We ran HSE06 on the (100) surface of LiFeO3 [Pnna] (7.1 Å film) (remark: not the ground state) and found that its ionization energy is 7.66 eV.